DFT results

Formula  System  Method  Remark  Log10 of the equilibrium fractional coverage by the intact molecule, ignoring reactions (250 °C)
amorphous SiO2 with 4.1×10¹⁴ OH/cm²  Mo(CO)6 adsorbed on a full inhibitor layer of acetic acid (bound by AcOH + OH* → C2H3O2* + H2O; 3.4 per nm²), less one molecule per cell,, 1.45 nm² cell, gas at 10 Pa  transition-state theory on rev-vdW-DF2//r2SCAN+rVV10  not checked against measurements; one patch of a glass that a learned potential made; the slab has a lower form; with estimated vibrations  -8.5